Q: What does ωB97X-D3(BJ) give for gaseous InBr3(OMe2)⁺ (doublet, cation of: tribromo(dimethyl ether)indium)?
A: The θ_max(Br–In–O) is 108 degrees.